Crystal, Space group, System, Method, Remark, Work function Φ [eV], experiment
Sc5GeSe5, C2/m, "(100) surface, 11.4 Å film", HSE06 hybrid DFT, -, 3.62, -
Ti3FeIr2 (110) surface, "P4/mmm, No. 123", 10.3 Å film, r2SCAN meta-GGA, -, 4.49, -
W2Mo8Cr (001) surface, "C2/m, No. 12", 13.4 Å film, r2SCAN meta-GGA, -, 3.81, -
RuPt8 (110) surface, "I4/mmm, No. 139", 5.9 Å film, GAM, -, 5.36, -
BaAg2Ge2, -, "(100)-cut slab, about 9 Å thick, with Au for the outermost Ag", optPBE-vdW, -, 4.00, -
BaCuSi, P4/nmm, "(100) surface, 8.3 Å film", HSE06 hybrid DFT, doubtful, 2.77, -
h-W2N3, -, "two-dimensional structure, 3 layers", rVV10, -, 7.08, -
WO2 (111) surface, "Fm-3m, No. 225", 14.1 Å film, r2SCAN meta-GGA, -, 3.49, WO2 (P21/c): work function 4.95 eV